A free-standing 2D crystal of TiTe5 [Cmcm, No. 63] (2 layers) was studied in DFT-LDA (remark: doubtful), where its E_vac − E_F equals 4.66 eV.

Y2PdAs2 [P63mc, No. 186] was studied in SevenNet-0 (machine-learned potential), where its mean atomic volume equals 22.3 A^3/atom.

Pb8Se3S5 [P2/m] was studied in r²SCAN, where its calculated band gap equals 0.65 eV.

Within HSE, Au replacing Ag in PtAg3 [Pm-3m, No. 221] (1 in 24) is found to have a substitution energy of -0.09 eV.

MgO [P63mc] was studied in GGA-PBEsol, where its E_f equals -2.69 eV atom⁻¹. As measured, MgO (Fm-3m) has a formation enthalpy of -601.6 kJ/mol.

Within HISS, a La2O(110) slab [P4/mmm, No. 123] (5.1 Å film) is found to have a calculated band gap of 0.00 eV.

Sr substituting for Fr in Fr2Pd3Te4 [Fmmm] (1 in 8) was studied in r²SCAN, where its unit-cell edge length a equals 6.894 Å, its b lattice parameter equals 11.86 Å, its unit-cell edge length c equals 15.49 Å, its average nearest-neighbor distance at the 17-coordinate dopant site equals 4.013 Å and its ΔV_atom/V_atom equals -0.894 %.

Within r²SCAN, S replacing Sb in In2Al2As3Sb [P3m1, No. 156] (1 in 4) is found to have a unit-cell edge length a of 4.216 Å, a unit-cell edge length c of 13.98 Å, an average nearest-neighbor distance at the 4-coordinate dopant site of 2.582 Å and a ΔV_atom/V_atom of -1.232 %.

A neutral Nb vacancy in NbRhNi4 [F-43m, No. 216] (24-atom cell) was studied in r²SCAN (remark: doubtful: two programs disagree under PBEsol), where its net spin magnetization integrated over the cell equals 9.161 μB.

Within r2SCAN+SOC, a neutral Mo vacancy in WMoPt2 [P4/mmm] (32-atom cell, from the pure elements) (remark: doubtful: it includes the strain energy of another functional's geometry) is found to have an energy of formation of 1.63 eV.

Within r2SCAN+rVV10, a Gd2S3-type Sc2O3(100) slab [Pnma, No. 62] (11.2 Å film) is found to have a calculated smallest valence-to-conduction band gap at the same k-point of 3.097 eV. In experiments on bulk Sc2O3 (Ia-3), the band gap is 5.7 eV.

The (110) surface of V3AsN [Cmcm] (8.8 Å film) was studied in r²SCAN, where its density of states N(E) averaged over approximately E_F ± 0.2 eV equals 0.777 states/eV per atom.

a K2PtAs2(100) slab [Cmcm, No. 63] (9.5 Å film) was studied in PET-OMAD-S (machine-learned potential), where its surface energy σ equals 0.31 J m-2.

Within GGA-PBEsol, HfTi2Ru4Al [Pmmm, No. 47] is found to have a shear sound speed (polycrystalline) of 3.266 km s⁻¹ and an elastic Debye temperature θ_D of 444.7 K.

Within DFT-LDA, a KIrS2(11-20) slab [R-3m, No. 166] (3.7 Å film) is found to have an E_vac − E_F of 2.72 eV.

Within GGA-PBEsol, Sc3Hf3MnSe2 [P-62m] is found to have a mean atomic volume of 18.6 A^3/atom.